r2SCAN + one-dimensional multiphonon theory with HSE06 coupling run on β-silicon nitride, C incorporated on the Si sublattice paired with Ti incorporated on the Si sublattice, net spin moment: 1 μB for charge -1, 0 μB for charge -2, metastable defect configuration for charge -1 (remark: the spin is unsure; depends on where the coupling is taken; such values missed their lab check badly, and real capture can be far faster) finished: direct multiphonon capture cross-section at 300 K (electron capture at charge -1) = 1.8e-18 cm²
r2SCAN+rVV10//rev-vdW-DF2 run on MoO2(acac)2 adsorbed on Mo(321) precovered with 9.0 NH per nm², 1.67 nm² cell, acac: acetylacetonate (remark: the same calculation in rev-vdW-DF2 missed its lab check on clean surfaces; the layer rearranges into a higher form than its reference, and a lower one may exist; the search may have missed a lower arrangement of the layer) finished: adsorption energy (negative if bound) = -4.41 eV
G0W0@ωB97X-D3(BJ)//ωB97X-D3(BJ) run on gaseous Si(OEt)4, name: tetraethoxysilane (TEOS) finished: binding energy of occupied level 1 (counted from the highest, with levels of like energy grouped) = 10.4 eV, binding energy of occupied level 2 (counted from the highest, with levels of like energy grouped) = 10.9 eV, binding energy of occupied level 3 (counted from the highest, with levels of like energy grouped) = 11.4 eV, binding energy of occupied level 4 (counted from the highest, with levels of like energy grouped) = 11.7 eV, binding energy of occupied level 5 (counted from the highest, with levels of like energy grouped) = 13.1 eV, binding energy of occupied level 6 (counted from the highest, with levels of like energy grouped) = 13.6 eV
r2SCAN run on Ti at the Σ9 (114)[1-10] symmetric tilt grain boundary in fcc Ir, 0.8 solute atoms per nm² (remark: this method missed its lab check; a lower structure may exist) finished: segregation energy from its most stable site in bulk Ir (negative if bound) (most stable site) = -0.41 eV
rev-vdW-DF2//r2SCAN+rVV10 run on 3.7 O/nm² adsorbed on the initially bare 4H-SiC (11-20) surface, 1.07 nm² supercell (remark: a lower structure may exist; a rebuilt layer, which a real surface needn't reach; r2SCAN+rVV10 missed its lab check on level shifts) finished: shift of the vacuum level from the unmodified surface (against the potential deep in the slab) = 0.08 eV
binary-encounter-Bethe (BEB) theory on G0W0 levels//ωB97X-D3(BJ) run on gaseous PtS, name: platinum monosulfide (remark: not checked against measurements) finished: electron-impact ionization rate coefficient (Maxwellian electrons, kT = 2 eV) = 6.4e-16 m³/s, electron-impact ionization rate coefficient (Maxwellian electrons, kT = 3 eV) = 4.3e-15 m³/s, electron-impact ionization rate coefficient (Maxwellian electrons, kT = 5 eV) = 2.3e-14 m³/s, electron-impact ionization rate coefficient (Maxwellian electrons, kT = 10 eV) = 9.7e-14 m³/s
HISS run on interstitial-type H defect near the boundary of non-crystalline La2O3 on non-crystalline HfO2, z = 6.3 Å into a-La2O3 (z = 0 at interface 2), nearest bonded atoms 1 O at q = +1 and 4 La at q = -1, ε_F = ε_VBM of a-La2O3, μ set by molecular H2 (remark: one site in one model; its depth differs with its charge; not checked against measurements) finished: formation energy (charge -1) = 3.48 eV
rev-vdW-DF2 run on (10-10) surface of AlN with one NH2 group bonded to each outermost aluminum and one hydrogen atom to each outermost nitrogen, band of the Al-N stretch of NH2 bonded to Al (mixed with the motion of the slab's own bonds; the lower in wavenumber of 2 such; 5 modes per cell) at the reacting site before the step N-H* + MoO2Cl2 → N-MoO2Cl* + HCl, 0.9 nm² surface cell (remark: not checked against measurements) finished: infrared intensity (per cell, field normal to the surface) = 0.2 km/mol
HSE06 on r2SCAN+rVV10 geometries run on perovskite-phase SrTiO3 with Pb occupying 2 of the Sr sites in 8 formula units, single SQS, relaxed to zero stress (remark: not checked against measurements) finished: energy relative to 0.75 perovskite SrTiO3 + 0.25 perovskite PbTiO3 = 31.5 meV per formula unit
HSE06 run on monoclinic hafnium oxide, Si incorporated on the Hf sublattice paired with Zr incorporated on the Hf sublattice, charge +1, spin 1/2, about C1 symmetry, nucleus: O with 3 Hf at 2.04 to 2.14 Å, 2.7 Å from the atom with the most spin finished: isotropic ¹⁷O hyperfine coupling a = -5.64 MHz, axial ¹⁷O hyperfine coupling b (A∥ = a + 2b) = -5.21 MHz, quadrupole coupling eQVzz/h of ¹⁷O = 0.62 MHz, field-gradient asymmetry η = 0.79, net spin on the atom (in its Voronoi cell) = 0.029 electrons, net s spin on the atom (in its PAW sphere) = 0.001 electrons
rev-vdW-DF2//r2SCAN+rVV10 run on clean Si(001)-2×1, calculated in a cell of four dimers, neutral S atom on Si's site, 1.18 nm² cell (remark: r2SCAN+rVV10 missed its lab check; includes a rearrangement of the surface) finished: segregation energy from the ninth atomic layer to the fourth atomic layer (between the dimer rows) (negative if favourable) = -0.22 eV, segregation energy from the ninth atomic layer to the fourth atomic layer (under a dimer row) (negative if favourable) = -1.50 eV
r2SCAN+rVV10 run on Ge(100)-(2×1):H,OH (one OH and one H per dimer, every OH on the same side of the row) after substituting Cl for 0.8 OH per nm², reaction OH(surface) + 1/2 Cl2(g) → Cl(surface) + 1/2 O2(g) + 1/2 H2(g), 1.28 nm² supercell (remark: this method missed its lab check on metals) finished: mean reaction energy (from zero up to this coverage) = 0.91 eV